Co₂Zr₅ [C2/c]
functional: r2SCAN meta-GGA
bulk elastic modulus: 115 GPa